First-principles data

BEEF-vdW on rescaled rev-vdW-DF2 geometries run on S in-diffusion at Si/Ti-terminated TiSi(210), axes b < c < a, 1.0 S atoms/nm², from its most stable site on the surface to that up to 2.15 Å deep (remark: not checked against measurements; the saddle leads to a state with a displaced host atom) finished: zero-point-exclusive overall barrier height = 4.08 eV